Computed values

sodium aluminum telluride NaAlTe<sub>2</sub> [No. 140] | PBEsol | m<sub>e</sub>*: 0.28 mₑ
Hf3ZrO8 [P-4m2] | LDA | m<sub>e</sub>*: 0.93 mₑ
ordered In<sub>0.75</sub>Ga<sub>0.25</sub>S, sheet, -1% biaxial strain in its plane | PBEsol | m<sub>e</sub>*: 0.25 mₑ
BNbO<sub>4</sub> [No. 65] | PBE+U | m<sub>e</sub>*: 0.77 mₑ
stannous bromide [No. 62], on the lattice of SnCl2 | rev-vdW-DF2 (remark: doubtful) | m<sub>e</sub>*: 0.47 mₑ
HgFI [P-4m2] | PBE+D3(BJ) | m<sub>e</sub>*: 0.14 mₑ
lithium indium oxide [No. 141], -3% biaxial strain in the (001) plane | PBEsol | m<sub>e</sub>*: 0.27 mₑ
CdSiCS [No. 156] | LDA | m<sub>e</sub>*: 0.31 mₑ